{"compound": "B2 YIr(110) surface", "space_group": "Pm-3m", "method": "r2SCAN meta-GGA", "work function [eV]": 3.74}